Compound	Symmetry	System	Method	Remark	Result
aqueous-phase ligand exchange between [Zr(OH)<sub>4</sub>(H<sub>2</sub>O)<sub>2</sub>] and C<sub>2</sub>H<sub>8</sub>O<sub>7</sub>P<sub>2</sub> yielding [Zr(C<sub>2</sub>H<sub>5</sub>O<sub>7</sub>P<sub>2</sub>)(OH)(H<sub>2</sub>O)<sub>4</sub>] + H<sub>2</sub>O	-	ligand, in any protonation state: 1-hydroxyethane-1,1-diphosphonate	r²SCAN-D4/SMD//B3LYP-D4 with 12 explicit outer waters	not checked against measurements, and ωB97M-V/SMD's mean absolute error on binding constants is 1.8 log units	log K value for the reaction at 25 °C 12.7
amorphous HfO<sub>2</sub> film surface with an areal OH density of 6.7/nm²	-	reaction Hf(NMe2)4 → HfC8H24N4(H)* (in which the surface's O-H bond parts, with what it took from the surface in brackets; Hf(NMe2)4 = tetrakis(dimethylamido)hafnium) at a full inhibitor layer of trichloro(propyl)silane (bound by Si(nPr)Cl3 + H* → SiC3H7Cl2* + HCl; 2.5 per nm²), less one molecule per cell,, 10 Pa gas pressure, 1.19 nm² cell	transition-state theory on HSE06-D3(BJ)//r²SCAN+rVV10	not checked against measurements; one patch of a glass that a learned potential made; with estimated vibrations	log k (base 10, k in s⁻¹) for the surface reaction from the adsorbed state at 250 °C 10.0
zinc-blende AlAs	F-43m	C on Al's site, charge -1, no free-carrier scattering, 1e20 defects/cm³	PBEsol (partly with r²SCAN force constants) + T-matrix and Boltzmann transport	the same calculation in r2SCAN missed its lab check on dopants that give free carriers; the defect's scattering is probably a little low; from a small supercell, whose images affect the defect strongly	reduction in lattice thermal conductivity at 300 K 46 %; excess thermal resistivity at 300 K 12 m K/kW
lone Ir adatom on a suspended 1H-MoS<sub>2</sub> sheet, one layer thick, strained 6% in biaxial tension, with two nearest S vacancies on opposite surfaces	-	-	r²SCAN+rVV10	this method missed its lab check	depth of the deepest binding site below the free-atom energy (positive if bound) 8.30 eV; transition-state energy for penetration relative to the free atom -7.95 eV; most favourable site energy per Ir atom relative to bulk Ir -0.72 eV; E<sub>f</sub> of the penetration transition state (μ_Ir = bulk Ir) -0.37 eV
wurtzite-structure GaN with an overall cation-site Sc fraction of 33.3% and the dopants filling adjacent cation layers along c in turn	-	fully relaxed Ga<sub>32</sub>Sc<sub>16</sub>N<sub>48</sub> supercell, single-domain	LDA	not checked against measurements	elastic tensor component C<sub>11</sub> 296 GPa; elastic tensor component C<sub>12</sub> 128 GPa; elastic tensor component C<sub>13</sub> 120 GPa; elastic tensor component C<sub>33</sub> 291 GPa; elastic tensor component C<sub>44</sub> 56 GPa
reaction HCN(a) → CH(a) + N(a) on IrSi(011), Si termination, b < a < c axis convention	-	-	RPBE//rev-vdW-DF2	not checked against measurements	ΔE<sub>rxn</sub> (species adsorbed separately) 1.65 eV
gaseous SiMe	-	name: methylsilicon	ωB97X-D3(BJ)	-	zero point energy (ZPE) 0.938 eV; smallest harmonic wavenumber 520 1/cm; highest vibrational frequency in the harmonic approximation 3126 1/cm
H atom in an interstitial position near the boundary between monoclinic HfO<sub>2</sub>(001) and amorphous SiO<sub>2</sub>	-	amorphous SiO<sub>2</sub> layer, 0.5 Å away from interface 1, bonded to 1 oxygen when the charge is +1 and to 2 hafnium when it is -1	TASK	one site in one model; the H stays a proton, with its electrons on the stack's own atoms; its depth differs with its charge; the same calculation in HSE06 missed its lab check	effective correlation energy U (negative for negative-U behavior), charge state 0 -2.68 eV
substrate-free Hf<sub>0.5</sub>Zr<sub>0.5</sub>O<sub>2</sub> film 8 cation layers thick, cut parallel to the (111) plane of the monoclinic P21/c crystal	-	Hf planes alternating with Zr planes, H<sub>2</sub>O coverage: 4 per 49 Å² cell on each face	r²SCAN+rVV10	not checked against measurements; sensitive to the arrangement of H	average nearest-neighbour bond length in cation plane 1 starting from the higher-vacuum-level face 2.136 Å; average nearest-neighbour bond length in cation plane 2 starting from the higher-vacuum-level face 2.132 Å; average nearest-neighbour bond length in cation plane 3 starting from the higher-vacuum-level face 2.134 Å; average nearest-neighbour bond length in cation plane 4 starting from the higher-vacuum-level face 2.134 Å; average nearest-neighbour bond length in cation plane 5 starting from the higher-vacuum-level face 2.134 Å; average nearest-neighbour bond length in cation plane 6 starting from the higher-vacuum-level face 2.133 Å
H<sub>2</sub>S on clean Ta-terminated θ-TaN(0001)	-	1.12 intact molecules per nm²	vdW-DF2	the surface is metastable, as it has a lower form; at best metastable, as a reacted form is lower in r2SCAN+rVV10	length of the shortest adsorbate-to-surface S-Ta bond 2.56 Å
β-ZrF<sub>4</sub> (100) facet	-	reaction Zr* + 4 F* + 2 SiH4(g) → Zr vacancy + ZrH2F2(g) + 2 SiH3F(g) at a top Zr atom (originally bonded to 6 F), in-plane supercell area: 1.54 nm2	HSE06-D3(BJ)//r²SCAN+rVV10	r2SCAN+rVV10 missed its lab check on which materials etch	overall reaction energy, normalised to the number of atoms removed 5.36 eV
amorphous multicomponent oxide with In, Ga and Zn cations in a mole ratio of 4:1:1	-	O atom (bonded to 2 In, 1 Ga and 1 Zn; 2.70 Å from the defect) at interstitial H (charge +1; as a hydroxyl; nearest metals Zn at 2.4 Å, In at 2.5 Å, In at 2.6 Å, In at 2.7 Å and In at 2.7 Å)	HSE06 on r²SCAN geometries	such values missed their lab check; a learned potential made the glass	¹⁷O C_Q -2.37 MHz